Compound, Symmetry, Case, Method, Remark, Result
amorphous indium gallium zinc oxide with an atomic ratio of In:Ga:Zn = 1:3:2, -, "Ga atom (with a share of the trapped electrons; neighbours O at 1.87, 1.90 and 1.94 Å; nearest metal Ga at 2.66 Å; 1.6 Å from the defect) at an O vacancy (charge 0; the missing O was bonded to 2 Ga and 1 Zn; nearest metals Ga at 1.5 Å, Ga at 1.6 Å, Zn at 1.9 Å, Ga at 3.5 Å and Zn at 3.5 Å)", HSE06 ΔSCF on r²SCAN geometries, not checked against measurements; a learned potential made the glass, core-level Ga 2p binding-energy shift (relative to its element's mean in the defect-free film) 0.25 eV
Al(hfac)Cl2 adsorbed on Al/Cu-terminated η2-CuAl(001) (axes b < c < a), -, hfac: hexafluoroacetylacetonate, rev-vdW-DF2, -, longest Al-O bond length within the adsorbate 1.94 Å; longest O-C bond length within the adsorbate 1.45 Å; longest C-C bond length within the adsorbate 1.53 Å; longest C-F bond length within the adsorbate 1.37 Å
a-GaZnO (Ga:Zn = 1:2), -, "O atom (neighbours Ga at 1.91 Å (which has 4 O), Zn at 2.00 Å (4 O), Zn at 2.00 Å (4 O), Zn at 2.04 Å (4 O)), defect-free, quenched sample 5", LAK ΔSCF on r²SCAN geometries, not checked against measurements; a learned potential made the glass, core-level O 1s binding-energy shift (relative to its element's mean in the defect-free film) 0.31 eV
bimolecular gas-phase abstraction step F + Si(OCH₃)₄ → Si(OCH₂)(OCH₃)₃ + HF, -, -, PW6B95-D3(BJ)//ωB97X-D3(BJ), -, reaction enthalpy at 298 K -158.1 kJ/mol
Sn on Ru's site in amorphous Ru70Ta30, -, mean over sites, r²SCAN, not checked against measurements; a learned potential made the glass; other atoms move most in some hops; sites were chosen for an easy hop of the host's atom, barrier to hop into a neighbouring Ru vacancy 0.21 eV
TiB₂ (titanium diboride), "P6/mmm, no. 191", interstitial Cd (Cdᵢ) diffusion, r²SCAN, not checked against measurements, "migration barrier (within the (001) plane) 2.59 eV; migration barrier (in all three dimensions) 3.13 eV; energy of the true interstitial above the lowest form, where it takes a host atom's site 2.35 eV; migration barrier as a true interstitial, never resting on a host atom's site 0.24 eV"
surface step H₂* → 2 H* over mixed Ni/Si-terminated NiSi(111) carrying 6.9 Cl per nm², -, 1.16 nm² cell, optB88-vdW//rev-vdW-DF2, the same calculation in rev-vdW-DF2 missed its lab check on clean surfaces' barriers; DFT didn't follow the whole path, activation barrier from the adsorbed reactant 0.71 eV; energy of the transition state relative to the gas-phase reactant 0.61 eV
InSb (space group F-43m) doped with 2.3×10²⁰ cm⁻³ Sn occupying 1.56% of the In sublattice, -, "periodic array of neutral dopants, at the undoped r2SCAN+rVV10 lattice, no spin-orbit coupling", TASK on r²SCAN geometries, not checked against measurements, shift of the valence band edge on doping (aligned at the host's cores) -0.019 eV; spectral weight kept by the valence band edge 100 %; share of the valence band edge on Sn 0.2 %; shift of the conduction band edge on doping (aligned at the host's cores) -0.072 eV; spectral weight kept by the conduction band edge 95 %; share of the conduction band edge on Sn 2.3 %
monoclinic gallia, -, "Ti_Ga-Ge_Ga complex, charge +1, spin 1/2, on the Ga site with 4 O at a mean 1.84 Å and the Ga site with 6 O at a mean 2.00 Å, about C1 symmetry", HSE06, -, net spin on all the Ga atoms 0.02 electrons; net spin on all the Ge atoms 0.00 electrons; net spin on all the O atoms 0.08 electrons; net spin on all the Ti atoms 0.90 electrons
"one Ru adatom at the A step of Re(0001), the step with a square microfacet", -, -, transition-state theory on RPBE with r²SCAN+rVV10's prefactor, the same calculation in r2SCAN+rVV10 missed its lab check on barriers, rate per path of hopping along the step's foot (25 °C) 2.9e-07 s⁻¹; rate per path of hopping along the step's foot (100 °C) 0.0022 s⁻¹; rate per path of hopping along the step's foot (250 °C) 61 s⁻¹; rate per path of hopping along the step's foot (400 °C) 18000 s⁻¹
amorphous indium gallium zinc oxide with an atomic ratio of In:Ga:Zn = 1:4:1, -, "O atom (neighbours Ga at 1.86 Å (which has 5 O), Ga at 1.87 Å (5 O), Ga at 1.94 Å (5 O); 2.64 Å from the defect) at an O vacancy (charge 0; the missing O was bonded to 1 In, 1 Ga and 1 Zn; nearest metals In at 2.3 Å, Zn at 2.3 Å, Ga at 2.6 Å, Ga at 2.6 Å and Zn at 3.2 Å)", r²SCAN with a full core hole, such values missed their lab check; a learned potential made the glass; it may ionize in a larger cell; includes a lasting rearrangement of the glass, shift of the onset of the O K-edge absorption (relative to the same atom without the defect) -0.29 eV; shift of the centroid of the O K-edge absorption (relative to the same atom without the defect) 0.30 eV
aqueous [WO₂(C₂HO₄)(C₂O₄)(OH)]²⁻ ion, -, "octahedral, singlet, ligand bound by 3 carboxyl O, protonated at carboxyl O; ligand, in any protonation state: oxalate", ωB97M-V/SMD//B3LYP-D4 with 12 explicit outer waters, -, total intrinsic atomic orbital charge on the outer waters -0.39 e